According to GGA-PBEsol, interstitial calcium diffusion in CuAu-I ordered InGaAs2 in P-4m2, No. 115 (an ordered alloy, path: the lowest for long-range travel within one plane, charge +2) (remark: not checked against measurements) has an activation barrier for hopping of 1.16 eV.